First-principles data

compound	space group	system	expt.	functional	remark	result
Sr2ZnAl3	Cm	(010) face, 11.7 Å thick film	-	OFR2	-	calculated E_g 0.00 eV
Ti2InGa	P4/mmm	W substituting for Ti, 1 in 16	-	DFT-r2SCAN	-	energy of substitution 1.49 eV
MgMn2Cl6	C2/m	2D form, 2 ML	-	vdW-DF2	not the ground state	electron affinity χ 5.27 eV
Ba2Ga3Si	Fmmm	Cu substituting for Si, 1 in 4	-	DFT-PBEsol	-	density of states within about 0.4 eV of the Fermi energy 0.596 states/eV per atom
Ti2Pt9Pd	P4/mmm	Co substituting for Pt (site 3 of 4), 1 in 18	-	DFT (LDA)	-	density of states within about 0.4 eV of the Fermi energy 0.817 states/eV per atom; spin polarisation of the electronic states near the Fermi level -5.85 %; maximum local spin moment 1.093 Bohr magnetons
ordered Mg0.5Zn0.5O	Cmmm	Zn_Mg⁰ defect (site 2 of 2), calculated in a cell of 24 atoms	Mg0.5Zn0.5O (alloy): band gap = 4.5 eV (film, metastable solid solution)	LC-ωPBE	-	calculated max. energy gap near E_F 8.882 eV; calculated gap between the highest occupied and lowest unoccupied levels 8.882 eV
Ta4FeP	P4/mcc	Ni_Fe defect, 1 out of 4	-	DFT-r2SCAN	-	lattice parameter along the a axis 6.096 angstrom; c-axis lattice parameter 5.019 angstrom; doped-site bond distance d_avg, averaged over the 10 nearest neighbours 2.554 angstrom; relative change in volume per atom -0.297 %
TaNb2Co9	R-3m	-	-	DFT-r2SCAN	-	bulk modulus K 264 GPa
Sc3HfCo4	Pmmm	Sc_Hf⁰ defect, 32-atom host supercell, chemical potentials taken from the elemental phases	-	DFT-PBEsol	-	E_form 0.16 eV
ordered Hf0.5Zr2.5Ru2	P4/mmm	-	-	DFT (LDA)	doubtful: it includes the strain energy of another functional's geometry	formation energy per atom -0.48 eV per atom
Ti2AlN	P63/mmc	Ag substituting for Al, 12.5% Ag	-	DFT-r2SCAN	-	lattice parameter along the a axis 2.985 angstrom; c-axis lattice parameter 13.65 angstrom; doped-site bond distance d_avg, averaged over the 12 nearest neighbours 2.925 angstrom; relative change in volume per atom 0.754 %
Cu6InO8	Fm-3m	-	-	r2SCAN+D3(BJ)	-	density of states within about 0.4 eV of the Fermi energy 0.433 states/eV per atom
Co3Ni	Pmmn	(100) surface, 11.9 Å film	-	PBEsol+DMFT	-	calculated E_g 0.00 eV
W3P	C2	S_P defect, 1 out of 8	-	DFT (LDA)	doubtful: it includes the strain energy of another functional's geometry	energy of substitution 1.09 eV
LaPrAg2O5	Cm	-	-	SevenNet-0 (machine-learned potential)	-	bulk modulus K 79 GPa
YRu4P12	Im-3	S_P defect, 1 out of 24	-	MACE-MPA-0 (machine-learned potential)	-	energy of substitution 0.20 eV